Calculated properties

According to GGA-PBEsol, AsIn6P4Sb in P3m1 (remark: doubtful: it includes the strain energy of another functional's geometry) has a ΔE_f of -0.15 eV/atom.